DFT results

Li2US3 (C2/m, No. 12); SevenNet-0 (machine-learned potential); volume: 19.5 Å³/atom
Li2MgSiS4 (I-4, No. 82), +2% (001) biaxial strain; DFT-r2SCAN; volume: 20.4 Å³/atom